Simulation summary

At the DFT-r2SCAN level, ScRh3Ga2 (Cmmm) shows a plasma frequency of 3.67 eV, a rms Fermi velocity of 4.89 ×10⁵ m/s, a resistivity times mean free path of 20.2 ×10⁻¹⁶ Ω m², a lowest plasma frequency of 2.99 eV, a highest plasma frequency of 4.31 eV and a resistivity times mean free path along best axis of 13.5 ×10⁻¹⁶ Ω m².
At the DFT-r2SCAN level, VFe₆Al₅ (C2/m, no. 12) shows a plasma frequency of 1.81 eV, a rms Fermi velocity of 1.98 ×10⁵ m/s, a resistivity times mean free path of 32.4 ×10⁻¹⁶ Ω m², a lowest plasma frequency of 1.25 eV, a highest plasma frequency of 2.52 eV and a resistivity times mean free path along best axis of 18.6 ×10⁻¹⁶ Ω m².